Within DFT-r2SCAN, monoclinic KNd2NbO6 (C2/m, monoclinic) is found to have a bulk modulus of 109 GPa.

Within r²SCAN+U+rVV10, monoclinic FeC2O4·2H2O (C2/c, monoclinic) is found to have a bulk modulus of 34 GPa.

Within r²SCAN+rVV10, orthorhombic Sn3BiAs4 (Cmmm, orthorhombic) is found to have a bulk modulus of 74 GPa.

Within DFT-r2SCAN, monoclinic Cu2ZrSe3 (C2/m, monoclinic) is found to have a bulk modulus of 52 GPa.